Computed values

Formula & System & Functional & Remark & Initial-state Zn 1s core-level shift (CLS) from the mean Zn binding energy in the defect-free film [eV] & Initial-state Zn 1s core-level shift (CLS) from the same atom's binding energy in the pristine structure [eV] \\
\hline
low-density non-crystalline InGaZnO$_{4}$ (mass density 5.53 g/cm³) & Zn atom (bonded to 4 O; 3.45 Å from the defect) at an O vacancy holding one H (charge +1; as H on metal; the missing O was bonded to 1 Ga and 2 Zn; nearest metals Ga at 1.7 Å, Zn at 1.8 Å, Zn at 2.4 Å, Zn at 3.3 Å and Zn at 3.4 Å) & r²SCAN & not checked against measurements; a learned potential made the glass; without the cell's charged background, about 0.2 eV higher per unit of positive charge; with the core hole its sign may differ & 0.12 & 0.33 \\
amorphous Ga-Zn oxide (Ga:Zn = 1:5) & Zn atom (bonded to 4 O; 3.38 Å from the defect) at an O vacancy (charge 0; the missing O was bonded to 2 Ga and 1 Zn; nearest metals Ga at 1.4 Å, Ga at 1.6 Å, Zn at 1.7 Å, Zn at 3.3 Å and Zn at 3.4 Å) & r²SCAN & not checked against measurements; a learned potential made the glass; with the core hole its sign may differ & -0.41 & -0.02 \\
a-InGaZnO (In:Ga:Zn = 1:3:2) & Zn atom (bonded to 4 O; 3.61 Å from the defect) at an O vacancy holding one H (charge -1; as H on metal; the missing O was bonded to 1 In, 1 Ga and 2 Zn; nearest metals Ga at 1.5 Å, Zn at 1.9 Å, Zn at 2.6 Å, In at 2.7 Å and Ga at 3.6 Å) & r²SCAN & not checked against measurements; a learned potential made the glass; it may ionize in a larger cell; metals trap two of the electrons, and in HSE06 such forms are almost never as stable as charge +1; without the cell's charged background, about 0.2 eV higher per unit of positive charge; with the core hole its sign may differ & -0.13 & -0.26 \\
amorphous In-Ga-Zn oxide (In:Ga:Zn = 1:1:2) & Zn atom (bonded to 4 O; 3.92 Å from the defect) at interstitial H (charge -1; as a hydroxyl; nearest metals Zn at 2.3 Å, Zn at 2.4 Å, In at 2.5 Å, Zn at 2.8 Å and Zn at 3.1 Å) & r²SCAN & not checked against measurements; a learned potential made the glass; metals trap two of the electrons, and in HSE06 such forms are almost never as stable as charge +1; without the cell's charged background, about 0.2 eV higher per unit of positive charge; with the core hole its sign may differ & -0.11 & -0.36 \\
a-InGaZnO (In:Ga:Zn = 1:3:6) & Zn atom (bonded to 4 O; 3.78 Å from the defect) at an O vacancy (charge 0; the missing O was bonded to 1 In, 1 Ga and 2 Zn; nearest metals Ga at 1.7 Å, Zn at 1.7 Å, Zn at 1.9 Å, In at 2.8 Å and Ga at 3.5 Å) & r²SCAN & not checked against measurements; a learned potential made the glass; with the core hole its sign may differ & 0.13 & 0.03 \\
a-InGaZnO (In:Ga:Zn = 2:1:3) & Zn atom (bonded to 4 O; 2.45 Å from the defect) at interstitial H (charge +1; as a hydroxyl; nearest metals Zn at 2.3 Å, In at 2.3 Å, Zn at 2.4 Å, Ga at 2.7 Å and Zn at 3.0 Å) & r²SCAN & not checked against measurements; a learned potential made the glass; without the cell's charged background, about 0.2 eV higher per unit of positive charge; with the core hole its sign may differ & 0.14 & 0.36 \\
a-InGaZnO (In:Ga:Zn = 1:2:1) & Zn atom (bonded to 4 O; to 5 O without the defect; 3.59 Å from the defect) at an O vacancy holding one H (charge -1; as H on metal; the missing O was bonded to 1 In and 2 Ga; nearest metals Ga at 1.9 Å, In at 2.5 Å, Ga at 2.7 Å, In at 3.0 Å and In at 3.6 Å) & r²SCAN & not checked against measurements; a learned potential made the glass; metals trap two of the electrons, and in HSE06 such forms are almost never as stable as charge +1; includes a lasting rearrangement of the glass; without the cell's charged background, about 0.2 eV higher per unit of positive charge; with the core hole its sign may differ & 0.42 & 0.40 \\
amorphous InZnO_x (In/Zn = 1/5) & Zn atom (bonded to 4 O; 3.64 Å from the defect) at an O vacancy holding one H (charge +1; as H on metal; the missing O was bonded to 1 In and 4 Zn; nearest metals Zn at 1.8 Å, Zn at 2.2 Å, In at 2.2 Å, Zn at 2.6 Å and Zn at 2.7 Å) & r²SCAN & not checked against measurements; a learned potential made the glass; without the cell's charged background, about 0.2 eV higher per unit of positive charge; with the core hole its sign may differ & 0.08 & 0.00 \\
a-InGaZnO (In:Ga:Zn = 5:1:6) & Zn atom (neighbours O at 1.87, 1.97 and 2.03 Å; H at 1.63 Å; nearest metal Zn at 2.60 Å; 1.63 Å from the defect) at an O vacancy holding one H (charge -1; as H on metal; the missing O was bonded to 2 In and 2 Zn; nearest metals Zn at 2.0 Å, Zn at 2.1 Å, In at 2.1 Å, In at 2.3 Å and In at 3.7 Å) & r²SCAN & not checked against measurements; a learned potential made the glass; metals trap two of the electrons, and in HSE06 such forms are almost never as stable as charge +1; includes a lasting rearrangement of the glass; without the cell's charged background, about 0.2 eV higher per unit of positive charge; with the core hole its sign may differ & 0.56 & 0.70 \\
a-InGaZnO (In:Ga:Zn = 1:1:4) & Zn atom (with a share of the trapped electrons; neighbours O at 1.91, 1.92, 1.97 and 2.17 Å; nearest metal Zn at 2.74 Å; 2.82 Å from the defect) at an O vacancy (charge 0; the missing O was bonded to 4 Zn; nearest metals Zn at 1.5 Å, Zn at 1.8 Å, Zn at 1.9 Å, Zn at 2.8 Å and Zn at 3.3 Å) & r²SCAN & not checked against measurements; a learned potential made the glass; with the core hole its sign may differ & 0.31 & 0.52 \\
a-InGaZnO (In:Ga:Zn = 2:2:1) & Zn atom (bonded to 4 O; 3.15 Å from the defect) at interstitial H (charge -1; as H on metal; nearest metals In at 1.9 Å, In at 2.0 Å, Zn at 2.5 Å, Ga at 2.7 Å and Zn at 3.1 Å) & r²SCAN & not checked against measurements; a learned potential made the glass; usually not the lowest form at this charge; includes a lasting rearrangement of the glass; without the cell's charged background, about 0.2 eV higher per unit of positive charge; with the core hole its sign may differ & -0.02 & 0.11 \\
amorphous GaZnO_x (Ga/Zn = 1/1) & Zn atom (bonded to 4 O; 3.00 Å from the defect) at interstitial H (charge -1; as H on metal; nearest metals Zn at 1.6 Å, Ga at 2.6 Å, Zn at 2.6 Å, Zn at 3.0 Å and Ga at 3.1 Å) & r²SCAN & not checked against measurements; a learned potential made the glass; usually not the lowest form at this charge; without the cell's charged background, about 0.2 eV higher per unit of positive charge; with the core hole its sign may differ & -0.45 & -0.10 \\
a-InGaZnO (In:Ga:Zn = 4:2:3) & Zn atom (bonded to 4 O; 3.85 Å from the defect) at interstitial H (charge +1; as a hydroxyl; nearest metals In at 2.6 Å, In at 2.7 Å, Zn at 2.9 Å, In at 3.2 Å and In at 3.3 Å) & r²SCAN & not checked against measurements; a learned potential made the glass; without the cell's charged background, about 0.2 eV higher per unit of positive charge; with the core hole its sign may differ & -0.01 & 0.16 \\
amorphous In-Ga-Zn oxide (In:Ga:Zn = 2:1:1) & Zn atom (bonded to 4 O; 2.69 Å from the defect) at interstitial H (charge -1; as a hydroxyl; nearest metals Ga at 2.4 Å, In at 2.5 Å, In at 2.6 Å, Zn at 2.7 Å and In at 3.0 Å) & r²SCAN & not checked against measurements; a learned potential made the glass; it may ionize in a larger cell; metals trap two of the electrons, and in HSE06 such forms are almost never as stable as charge +1; without the cell's charged background, about 0.2 eV higher per unit of positive charge; with the core hole its sign may differ & -0.11 & -0.24 \\
amorphous In-Zn oxide (In:Zn = 1:3) & Zn atom (bonded to 4 O; 3.10 Å from the defect) at an O vacancy holding one H (charge -1; as H on metal; the missing O was bonded to 2 In and 2 Zn; nearest metals Zn at 1.8 Å, In at 2.0 Å, In at 2.3 Å, Zn at 2.4 Å and Zn at 3.3 Å) & r²SCAN & not checked against measurements; a learned potential made the glass; it may ionize in a larger cell; metals trap two of the electrons, and in HSE06 such forms are almost never as stable as charge +1; without the cell's charged background, about 0.2 eV higher per unit of positive charge; with the core hole its sign may differ & 0.04 & -0.01 \\
amorphous GaZnO_x (Ga/Zn = 1/2) & Zn atom (bonded to 4 O; 3.91 Å from the defect) at interstitial H (charge -1; as H on metal; nearest metals Zn at 1.7 Å, Zn at 1.7 Å, Zn at 2.8 Å, Ga at 2.8 Å and Zn at 3.1 Å) & r²SCAN & not checked against measurements; a learned potential made the glass; usually not the lowest form at this charge; without the cell's charged background, about 0.2 eV higher per unit of positive charge; with the core hole its sign may differ & -0.02 & -0.25 \\
amorphous In-Ga-Zn oxide (In:Ga:Zn = 4:1:1) & Zn atom (bonded to 4 O; 3.16 Å from the defect) at interstitial H (charge -1; as H on metal; nearest metals In at 1.9 Å, In at 2.2 Å, In at 2.5 Å, In at 2.6 Å and Zn at 3.2 Å) & r²SCAN & not checked against measurements; a learned potential made the glass; usually not the lowest form at this charge; includes a lasting rearrangement of the glass; without the cell's charged background, about 0.2 eV higher per unit of positive charge; with the core hole its sign may differ & -0.36 & -0.30 \\
a-InGaZnO (In:Ga:Zn = 1:4:1) & Zn atom (bonded to 5 O; 2.45 Å from the defect) at interstitial H (charge +1; as a hydroxyl; nearest metals Ga at 2.3 Å, Zn at 2.5 Å, Ga at 2.5 Å, Ga at 2.5 Å and Zn at 2.8 Å) & r²SCAN & not checked against measurements; a learned potential made the glass; without the cell's charged background, about 0.2 eV higher per unit of positive charge; with the core hole its sign may differ & 0.16 & 0.29 \\
amorphous InZnO_x (In/Zn = 1/1) & Zn atom (neighbours O at 1.93, 1.95 and 2.06 Å; H at 1.71 Å; nearest metal Zn at 2.97 Å; 1.71 Å from the defect) at an O vacancy holding one H (charge -1; as H on metal; the missing O was bonded to 1 In and 3 Zn; nearest metals Zn at 1.8 Å, Zn at 2.1 Å, In at 2.2 Å, Zn at 2.4 Å and Zn at 3.3 Å) & r²SCAN & not checked against measurements; a learned potential made the glass; it may ionize in a larger cell; metals trap two of the electrons, and in HSE06 such forms are almost never as stable as charge +1; without the cell's charged background, about 0.2 eV higher per unit of positive charge; with the core hole its sign may differ & 0.58 & 0.75 \\
a-InGaZnO (In:Ga:Zn = 3:2:1) & Zn atom (bonded to 5 O; 2.26 Å from the defect) at interstitial H (charge -1; as a hydroxyl; nearest metals Zn at 2.3 Å, In at 2.5 Å, Ga at 2.6 Å, In at 2.8 Å and In at 3.4 Å) & r²SCAN & not checked against measurements; a learned potential made the glass; it may ionize in a larger cell; metals trap two of the electrons, and in HSE06 such forms are almost never as stable as charge +1; without the cell's charged background, about 0.2 eV higher per unit of positive charge; with the core hole its sign may differ & -0.23 & 0.39 \\
a-InGaZnO (In:Ga:Zn = 2:1:2) & Zn atom (bonded to 4 O; 2.90 Å from the defect) at interstitial H (charge -1; as a hydroxyl; nearest metals Zn at 2.4 Å, In at 2.5 Å, Zn at 2.7 Å, Zn at 2.7 Å and In at 2.9 Å) & r²SCAN & not checked against measurements; a learned potential made the glass; metals trap two of the electrons, and in HSE06 such forms are almost never as stable as charge +1; includes a lasting rearrangement of the glass; without the cell's charged background, about 0.2 eV higher per unit of positive charge; with the core hole its sign may differ & 0.23 & 0.22 \\
amorphous In-Ga-Zn oxide (In:Ga:Zn = 3:1:2) & Zn atom (bonded to 4 O; 3.92 Å from the defect) at an O vacancy (charge +2; the missing O was bonded to 3 In and 1 Zn; nearest metals Zn at 1.9 Å, In at 2.3 Å, In at 2.4 Å, In at 2.6 Å and In at 3.4 Å) & r²SCAN & not checked against measurements; a learned potential made the glass; includes a lasting rearrangement of the glass; without the cell's charged background, about 0.2 eV higher per unit of positive charge; with the core hole its sign may differ & 0.28 & -0.15 \\